DFT results

Task: estimate the r²SCAN result for an extra Ta atom in amorphous Si2N2O (charge +2, Fermi level at mid-gap, mean over cells' lowest sites) (remark: not checked against measurements; a learned potential made the glass; the guest binds to a flaw of the glass in some cells).
Answer: incorporation energy with respect to bulk Ta 3.03 eV and solution energy referenced to the isolated Ta atom -4.89 eV

Task: estimate the PBE0-D3(BJ) on r2SCAN+rVV10 geometries result for one Ar atom in Na2Si2O5 with an amorphous structure (at one cell's lowest site, centred 2.82 Å from the nearest atom of the undisturbed glass, closest contact Ar to Na 2.89 Å) (remark: not checked against measurements; a learned potential made the glass).
Answer: dissolution energy (referenced to the free gas, negative if favorable) -0.04 eV

Q: What does RPBE on r2SCAN geometries give for W on Mo's site in MoP in P-6m2 (rich limits set by the pure elements or spontaneous vacancies, ignoring other compounds) (remark: not checked against measurements)?
A: The solution energy of W under Mo-rich conditions, relative to bulk W is 0.51 eV and the solution energy of W under P-rich conditions, relative to bulk W is -0.75 eV.

Q: What does PBEsol on r2SCAN geometries give for an extra Co atom in borophosphosilicate glass at a 3:2:14 ratio of B to P to Si (charge +1, Fermi level at mid-gap, mean over cells' lowest sites) (remark: not checked against measurements; the glass is a bond-switching model)?
A: The incorporation energy with respect to bulk Co is 2.77 eV and the solution energy referenced to the isolated Co atom is -3.05 eV.

Q: What does optB86b-vdW on r2SCAN geometries give for Au(Pd) in palladium silicide (Pd2Si) in P-62m, #189 (the lowest of the inequivalent sites) (remark: not checked against measurements)?
A: The defect formation energy of dissolved Au, chemical potentials fixed by bulk Au and bulk Pd is 0.89 eV.

Q: What does RPBE on r2SCAN geometries give for an extra Al atom in amorphous Ru37Ta37N26 (relaxed from the largest voids, mean over sites) (remark: not checked against measurements; a learned potential made the glass)?
A: The incorporation energy with respect to bulk Al is 0.14 eV.

Q: What does RPBE on rescaled r2SCAN geometries give for Cl(i) in hafnium nitride (HfN) in Fm-3m, #225 (most stable site, Cl takes a site of N and pushes that atom out, Cl next to 4 N and 6 Hf, host N displaced off the lattice sites, Cl taken from Cl2 gas) (remark: not checked against measurements; the small cell strains the interstitial, raising its energy)?
A: The heat of solution without zero-point correction is 7.42 eV and the solution energy including r2SCAN zero-point energy is 7.48 eV.

Q: What does HSE06 on r2SCAN geometries give for an interstitial Y in p-OSG (SiCOH), CH3/Si = 2/3 (charge 0, mean over cells' lowest sites) (remark: not checked against measurements; the glass is a bond-switching model)?
A: The solution energy referenced to the isolated Y atom is -3.20 eV.

Task: estimate the RPBE on rescaled r2SCAN geometries result for O at a vacancy trap on the Al sublattice of vanadium aluminum carbide (V2AlC) in P63/mmc, #194 (O next to 2 Al and 2 V, including the vacancy's formation, O taken from O2 gas, removed Al referred to the pure element) (remark: not checked against measurements).
Answer: heat of solution without zero-point correction -0.35 eV and solution energy including r2SCAN zero-point energy -0.31 eV

Task: estimate the RPBE on r2SCAN geometries result for an Ag substitutional on N in V$_2$N in P$\bar{3}$1m (most stable of the symmetry-inequivalent sites) (remark: not checked against measurements).
Answer: solution energy of Ag relative to bulk Ag and N2 8.12 eV

Task: estimate the r²SCAN result for La on Si's site in Ni3Si in Pm-3m (remark: not checked against measurements).
Answer: defect formation energy of dissolved La, chemical potentials fixed by bulk La and bulk Si 3.46 eV

Task: estimate the PBEsol on rescaled r2SCAN geometries result for F at a vacancy trap on the Al sublattice of Al3Ni2 in P-3m1, #164 (the lowest of the inequivalent Al sites, F next to 2 Al, one Ni atom moved from its own site to a site of Al, including the vacancy's formation, F taken from HF with release of H2, removed Al referred to the pure element) (remark: not checked against measurements).
Answer: heat of solution without zero-point correction 2.72 eV and solution energy including r2SCAN zero-point energy 2.65 eV

Q: What does HSE06 on r2SCAN geometries give for a single interstitial Mo atom in a-TeO2 (charge +3, Fermi level at mid-gap, mean over cells' lowest sites) (remark: not checked against measurements; a learned potential made the glass)?
A: The solution energy referenced to the isolated Mo atom is -6.66 eV.

Q: What does r2SCAN+rVV10 on r2SCAN geometries give for an interstitial Sc impurity in carbon-doped silicon oxide (SiCOH) with 2 CH3 per 3 Si (charge +1, Fermi level at mid-gap, mean over cells' lowest sites) (remark: not checked against measurements; the glass is a bond-switching model)?
A: The incorporation energy with respect to bulk Sc is -0.54 eV and the solution energy referenced to the isolated Sc atom is -4.74 eV.

Q: What does optB86b-vdW on r2SCAN geometries give for K(Si) in titanium disilicide (TiSi2) in Cmcm, #63 (the lowest of the inequivalent sites, rich limits set by the pure elements or spontaneous vacancies, ignoring other compounds) (remark: not checked against measurements)?
A: The solution energy of K under Ti-rich conditions, relative to bulk K is 4.21 eV and the solution energy of K under Si-rich conditions, relative to bulk K is 5.06 eV.

Q: What does PBEsol on r2SCAN geometries give for an extra Zn atom in amorphous MgSiO3 (charge 0, mean over cells' lowest sites) (remark: not checked against measurements; a learned potential made the glass)?
A: The incorporation energy with respect to bulk Zn is 1.22 eV and the solution energy referenced to the isolated Zn atom is -0.36 eV.

Task: estimate the r2SCAN+rVV10 on r2SCAN geometries result for a single interstitial Zn atom in a-Y2O3 (charge 0, mean over cells' lowest sites) (remark: not checked against measurements; a learned potential made the glass; the glass settled further in some cells).
Answer: incorporation energy with respect to bulk Zn 0.56 eV and solution energy referenced to the isolated Zn atom -1.13 eV

Q: What does optB86b-vdW on r2SCAN geometries give for K(Mo) in molybdenum disilicide (MoSi2) in I4/mmm, #139 (rich limits set by the pure elements or spontaneous vacancies, ignoring other compounds) (remark: not checked against measurements; may not be converged with the cell's size)?
A: The solution energy of K under Mo-rich conditions, relative to bulk K is 7.99 eV and the solution energy of K under Si-rich conditions, relative to bulk K is 6.61 eV.

Q: What does optB86b-vdW on r2SCAN geometries give for Ge(N) in Ta4N5 in I4/m, #87 (the lowest of the inequivalent sites) (remark: not checked against measurements)?
A: The solution energy of Ge relative to bulk Ge and N2 is 5.44 eV.

Q: What does r²SCAN give for Cd(Mo) in molybdenum monocarbide (MoC) in P-6m2, #187 (remark: not checked against measurements)?
A: The defect formation energy of dissolved Cd, chemical potentials fixed by bulk Cd and bulk Mo is 5.40 eV.

Q: What does PBEsol on r2SCAN geometries give for Ir on Co's site in CoSi2 in Fm-3m (remark: not checked against measurements)?
A: The defect formation energy of dissolved Ir, chemical potentials fixed by bulk Ir and bulk Co is 0.28 eV.

Q: What does RPBE on r2SCAN geometries give for Sb(N) in titanium nitride (TiN) in Fm-3m, #225 (rich limits set by the pure elements or spontaneous vacancies, ignoring other compounds) (remark: not checked against measurements)?
A: The solution energy of Sb under Ti-rich conditions, relative to bulk Sb is 7.94 eV and the solution energy of Sb under N-rich conditions, relative to bulk Sb is 9.70 eV.

Q: What does optB86b-vdW on r2SCAN geometries give for Sb(Al) in rhodium aluminide (RhAl) in Pm-3m, #221 (remark: not checked against measurements)?
A: The defect formation energy of dissolved Sb, chemical potentials fixed by bulk Sb and bulk Al is 3.26 eV.

Task: estimate the r2SCAN+rVV10 on rescaled r2SCAN geometries result for P trapped at a vacancy of Ir in IrO2 in P42/mnm (P next to 6 O, including the vacancy's formation, P taken from PH3 with release of H2, removed Ir referred to the pure element) (remark: not checked against measurements).
Answer: heat of solution without zero-point correction -2.22 eV and solution energy including r2SCAN zero-point energy -2.39 eV

Q: What does DD-PBE0 on r2SCAN geometries give for an isolated Ti atom dissolved interstitially in an amorphous Si-rich SiN:H dielectric (H atomic fraction 13%) (charge +1, Fermi level at mid-gap, mean over cells' lowest sites) (remark: not checked against measurements; the glass is a bond-switching model)?
A: The solution energy referenced to the isolated Ti atom is -3.80 eV.

Task: estimate the PBEsol on r2SCAN geometries result for Au(Nb) in niobium trialuminide (NbAl3) in I4/mmm, #139 (remark: not checked against measurements).
Answer: defect formation energy of dissolved Au, chemical potentials fixed by bulk Au and bulk Nb 1.77 eV

Task: estimate the RPBE on r2SCAN geometries result for Bi(Ti) in titanium diboride (TiB2) in P6/mmm, #191 (remark: not checked against measurements; may not be converged with the cell's size).
Answer: defect formation energy of dissolved Bi, chemical potentials fixed by bulk Bi and bulk Ti 10.27 eV

Task: estimate the optB86b-vdW on r2SCAN geometries result for Au(C) in titanium silicon carbide (Ti3SiC2) in P63/mmc, #194 (remark: not checked against measurements).
Answer: solution energy of Au relative to bulk Au and diamond 5.67 eV

Q: What does r²SCAN give for Y(Ni) in nickel disilicide (NiSi2) in Fm-3m, #225 (remark: not checked against measurements)?
A: The defect formation energy of dissolved Y, chemical potentials fixed by bulk Y and bulk Ni is 5.03 eV.

Q: What does RPBE on r2SCAN geometries give for K on Zr's site in ZrB2 in P6/mmm (rich limits set by the pure elements or spontaneous vacancies, ignoring other compounds) (remark: not checked against measurements; may not be converged with the cell's size)?
A: The solution energy of K under Zr-rich conditions, relative to bulk K is 7.44 eV and the solution energy of K under B-rich conditions, relative to bulk K is 4.45 eV.

Task: estimate the PBEsol on r2SCAN geometries result for a vanadium dopant on a tantalum site in tantalum disilicide (TaSi2) in P6222, #180 (remark: not checked against measurements).
Answer: defect formation energy of dissolved V, chemical potentials fixed by bulk V and bulk Ta 0.19 eV

Task: estimate the RPBE on r2SCAN geometries result for Ni on Ru's site in Ru2Al3 in I4/mmm (rich limits set by the pure elements or spontaneous vacancies, ignoring other compounds) (remark: not checked against measurements).
Answer: solution energy of Ni under Ru-rich conditions, relative to bulk Ni 0.31 eV and solution energy of Ni under Al-rich conditions, relative to bulk Ni -1.38 eV